Simulation summary

Within r2SCAN, MoN2 (molybdenum dinitride) [P-6m2] is found to have a computed min. direct gap of 1.308 eV.
Within PBEsol, Mg3BN3 [P63/mmc] (-3% biaxial strain in the (0001) plane, other dimensions held) is found to have a computed min. direct gap of 1.550 eV.
SrGa4O7 [C2/c] (-0.75% uniaxial strain along [010]) was studied in r2SCAN, where its computed min. direct gap equals 3.239 eV.
Al2CS [P-4m2] (at 6 gigapascals) was studied in QSGW, where its computed min. direct gap equals 2.930 eV.
wurtzite zinc monosulfide ([11-20] axis strained uniaxially by +1.2%) was studied in HSE06, where its computed min. direct gap equals 3.261 eV. Measurements on unstrained ZnS (2H, P63mc) find a band gap of 3.91 eV (2 K, gap at Gamma).
AgAlSeTe [I212121] was studied in HSE06, where its computed min. direct gap equals 2.061 eV.
K2HgSiSe4 [I-42m] was studied in BLYP, where its computed min. direct gap equals 1.804 eV.
Within DD-r2SCANH, CuAu-ordered GaAlN2 [P-4m2] (+1.12% shear strain between [100] and [001]) is found to have a computed min. direct gap of 4.772 eV.
B1 cadmium monoxide was studied in r2SCAN (remark: doubtful: the gap is so narrow that the bands may be crossed or inverted), where its computed min. direct gap equals 1.328 eV. Experiment gives it a smallest direct gap of 2.3 eV (approximate).
zinc-blende MgSe [F-43m] (+1.2% biaxial strain in the (001) plane) was studied in HSE12, where its computed min. direct gap equals 3.864 eV. Measurements on unstrained MgSe (zinc blende, F-43m) find a band gap of 4.05 eV (300 K).
Cs2LiInCl6 [P-3m1] ([1-100] axis strained uniaxially by -0.75%) was studied in PBEsol, where its computed min. direct gap equals 3.577 eV.
Within r2SCAN, GeSeH2 [Cm] (on the lattice of GeSH2) is found to have a computed min. direct gap of 2.906 eV.
InGaSSe [P3m1] (+0.75% biaxial strain in the (0001) plane) was studied in r2SCAN+rVV10, where its computed min. direct gap equals 0.805 eV.
BaO (baria) [P63/m] was studied in DD-r2SCANH, where its computed min. direct gap equals 3.951 eV. In experiments on BaO (NaCl type, Fm-3m), the smallest direct gap is 3.98 eV (single crystal, 2 K, direct gap at X point).
Within MN15-L, Na2SrOsO6 [Fm-3m] is found to have a computed min. direct gap of 1.052 eV.
Within LDA, In2Ga5AlN8 [P3m1] is found to have a computed min. direct gap of 0.528 eV.
Within DD-r2SCANH, InAl4P3As2 [R3m] (at 3 GPa) is found to have a computed min. direct gap of 3.018 eV.
Within TASK, MgHg3Te4 [P-43m] is found to have a computed min. direct gap of 0.747 eV.
ZnTe (zinc telluride) [P3m1] was studied in r2SCAN+D3(BJ), where its computed min. direct gap equals 1.804 eV. Experimentally, ZnTe (cubic, F-43m) has a band gap of 2.26 eV (300 K).
Within TASK, NbRhPb [F-43m] is found to have a computed min. direct gap of 1.441 eV.
zinc-blende CdS [F-43m] (+3% shear strain between [110] and [001]) was studied in r2SCAN0, where its computed min. direct gap equals 2.970 eV. In the lab, unstrained CdS (cubic, F-43m) shows a band gap of 2.48 eV.
Ba2CN2Cl2 [C2/m] (in the unit cell of Sr2CN2Cl2) was studied in TPSSh, where its computed min. direct gap equals 5.230 eV.
Within LDA, Cd7S2Te5 [R3m] (remark: doubtful: the gap is so narrow that the bands may be crossed or inverted) is found to have a computed min. direct gap of 0.056 eV.
Within HSEsol+SOC, MgCd4Te5 [R3m] (+0.75% uniaxial strain along [1-100]) is found to have a computed min. direct gap of 1.294 eV.